Computed values

α-aluminum(III) oxide (R-3c, no. 167), C atom occupying an Al lattice site complexed with a Ga atom occupying an Al lattice site, charge +3, spin 1, about C1 symmetry, nucleus: O with 4 Al at 1.87 to 2.07 Å, 2.44 Å from the atom with the most spin by PBEsol on HSE06 geometries -> ¹⁷O Fermi contact term -7.06 MHz, anisotropic part b of the ¹⁷O hyperfine interaction (A∥ = a_iso + 2b) -15.9 MHz, atomic spin population (Voronoi partitioning) 0.196 electrons
monoclinic hafnium(IV) oxide (P21/c, no. 14), Sc atom occupying a Hf lattice site complexed with a Zr atom occupying a Hf lattice site, charge +1, spin 1, about C1 symmetry, nucleus: O with 1 Zr at 2.04 Å, 1 Hf at 2.07 Å and 1 Sc at 2.16 Å, 2.56 Å from the atom with the most spin by r²SCAN on HSE06 geometries (remark: in a test radical the isotropic part was over 25% off the all-electron value) -> ¹⁷O Fermi contact term -10.2 MHz, anisotropic part b of the ¹⁷O hyperfine interaction (A∥ = a_iso + 2b) -9.85 MHz